Simulation summary

[r²SCAN+rVV10] CaPbN [P4/nmm], neutral N vacancy, N-rich: defect formation energy = 0.22 eV
[DFT (r2SCAN)] As₂BaIr [Cmcm], neutral Ba-site vacancy, Ba-rich: defect formation energy = 4.23 eV
[r²SCAN+rVV10] BaSb₂Te₄ [C2/m], neutral Sb-site vacancy, Sb-rich: defect formation energy = 1.74 eV
[r²SCAN+U+rVV10] cobalt blue (CoAl₂O₄), neutral O-site vacancy, O-rich: defect formation energy = 6.69 eV
[DFT (r2SCAN)] Li₄S₂Si₂Sr [P3̄m1], neutral S-site vacancy, S-rich: defect formation energy = 5.24 eV
[DFT (r2SCAN)] O₁₃Pb₄Ru₄ [F4̄3m], neutral O-site vacancy, O-rich: defect formation energy = 3.25 eV
[r²SCAN+U] LiMoO2 [Fd-3m], neutral Mo vacancy, Mo-rich: defect formation energy = 1.76 eV
[DFT (r2SCAN)] KMo₂NbSe₆ [P6̄2m], neutral Se-site vacancy, Se-rich: defect formation energy = 3.18 eV
[r²SCAN+rVV10] CsMoS₂Se₂Ta [Pmm2], neutral Se-site vacancy, Se-rich: defect formation energy = 3.14 eV
[DFT (r2SCAN)] Ag₁₅Cd₄O₂₀ [R3c], neutral O-site vacancy, O-rich: defect formation energy = 0.56 eV
[r²SCAN+rVV10] GeTa₂Te₄ [P2₁/c], neutral Ge-site vacancy, Ge-rich: defect formation energy = 1.42 eV
[DFT (r2SCAN)] Pt₁₁Sc₄Tc [I4/mmm], neutral Sc-site vacancy, Sc-rich: defect formation energy = 4.90 eV
[DFT (r2SCAN)] cubic perovskite strontium metasilicate, neutral Si-site vacancy, Si-rich: defect formation energy = 11.36 eV
[r²SCAN+rVV10] Au₃Ba₁₀I₁₇ [P2₁/m], neutral I-site vacancy, I-rich: defect formation energy = 3.21 eV
[r²SCAN+rVV10] AgBa₂P [Fm3̄m], neutral Ag-site vacancy, Ag-rich: defect formation energy = 0.01 eV
[DFT (r2SCAN)] B₃LaN [I4/mmm], neutral N-site vacancy, N-rich: defect formation energy = 2.03 eV